Within RPBE, Mo interfacial diffusion along the coincidence boundary between Rh(111) and 3C-SiC(111) terminated by Si (4:3 surface unit cells, twist angle 30°, in-plane strain in SiC of 0.7% and 0.7%) (remark: the same calculation in r2SCAN missed its lab check; an idealized interface) is found to have an energy of the substitutional Mo above the most stable state of Mo there of 0.00 eV and an energy of the pair of substitutional Mo and a vacancy on Rh sites above the most stable state of Mo there of 1.24 eV.
Mo diffusing along the Σ11 (113)[1-10] STGB of fcc Ir was studied in GGA-PBEsol (remark: the same calculation in r2SCAN missed its lab check), where its energy of the substitutional Mo above the most stable state of Mo there equals 0.00 eV and its energy of the pair of substitutional Mo and a vacancy on Ir sites above the most stable state of Mo there equals 1.67 eV.